- bridged organosilica glass (SiCOH) with 25% CH2 and 75% O bridges (simulated as Si32C16O48H32), one NO molecule, bottleneck site of one cell, centred 1.35 Å from the nearest atom of the original gas-free glass, encircled by 8 Si, 2 C and 6 O ring atoms, nearest contact oxygen to hydrogen at 2.33 Å: PBE0-D3(BJ) on r2SCAN+rVV10 geometries (remark: not checked against measurements; the glass is a bond-switching model; the search can miss sites where the gas takes an electron or reacts) barrier to permeation (highest point of the easiest path through the glass, relative to the free gas) 0.46 eV